Calculated properties

The B–B complex (B$_\text{N}$–B$_\text{N}$) in h-boron nitride (P6$_3$/mmc) (at the experimental lattice constants, +1 charge state, spin-1/2, near-Cs symmetry) was studied in PBEsol on HSE06 geometries, where its total boron spin population equals 0.55 electrons and its total nitrogen spin population equals 0.45 electrons.